Calculated properties

When InCd2KSe4 (I-42m) (under biaxial strain of +3% in the (001) plane) is calculated with DFT-HSE06 (remark: doubtful: it relaxed to a cell whose proportions differ from the given one's by over 8%), the calculated band gap is 1.47 eV.